Calculated properties

r²SCAN run on PdIrSi2 [P4mm] finished: formation enthalpy = -0.50 eV atom⁻¹
SevenNet-l3i5 (machine-learned potential) run on SiSn [I-4, no. 82], -0.8% biaxial strain in the (001) plane finished: strain-induced change in total energy = 0.858 meV/atom, mean in-plane stress σ_∥ (positive = tensile) = -0.629 GPa
HSE run on La4Pd3Rh [P-1, no. 2], P1 order with 50% unlike pairs finished: calculated band-gap energy = 0.00 eV
DFT-LDA run on Ba5Mg [P4/mmm, no. 123] (remark: doubtful: it includes the strain energy of another functional's geometry) finished: energy per atom referenced to the C2/m structure = 4.10 meV/atom
PET-OMAD-S (machine-learned potential) run on Sr2MgAg4Ga3 [P-4m2, no. 115] finished: modulus of rigidity (Hill average) = 18.24 GPa, E_VRH = 49.37 GPa, C11 = 76.36 GPa, C12 = 35.54 GPa, C13 = 52.39 GPa, C33 = 74.64 GPa
GGA-PBEsol run on FePt3Ni8 [P2/m, no. 10], +1.5% biaxial strain in the (100) plane finished: unit-cell edge length a = 5.065 Å, lattice constant b = 3.660 Å, unit cell dimension c = 8.048 Å, ρ_calc = 12.90 g/cm³, mean nearest-neighbour (NN) spacing = 2.530 Å, shortest Pt–neighbor distance in the first coordination shell = 2.529 Å
MACE-MPA-0 (machine-learned potential) run on Sc2CoAs [Amm2] finished: incompressibility = 99 GPa
HSE run on TiVO4 [Pmn21], on the lattice of VWO4 finished: maximum local spin moment = 0.897 μ_B
GGA-PBEsol run on Pb2MgSnS4 [R-3m] finished: formation enthalpy = -0.73 eV atom⁻¹
DFT-LDA run on Be2Zn3SSe4 [I-4m2, no. 119] finished: hole effective mass (harmonic mean over directions) = 0.330 m₀
PET-MAD-S 1.6 (machine-learned potential) run on Rh3IrAl4 [P4/mmm, no. 123], at 10 GPa finished: volume per atom = 12.6 Å³/atom
r²SCAN run on CoAg [P4/nmm, no. 129] (remark: doubtful: it relaxed to a cell whose proportions differ from the given one's by over 8%) finished: lowest optical phonon frequency at Γ (imaginary shown as negative) = 96.69 1/cm
HLE16 run on Hf2RuPdBi2 [I-42d] (remark: doubtful: the gap is so narrow that the bands may be inverted) finished: electron effective mass m* = 0.09 m₀
DFT-LDA run on CoIr2Ge4 [C2/m, no. 12] finished: net magnetic moment μ = 0.03 Bohr magnetons per atom
HSE run on Ti5NbNi6 [Immm, no. 71] finished: volume per atom = 13.3 Å³/atom
SevenNet-0 (machine-learned potential) run on YIrAl6 [P4/mmm, no. 123] (remark: without LO-TO splitting) finished: highest phonon wavenumber at q = 0 (without LO–TO splitting) = 441 1/cm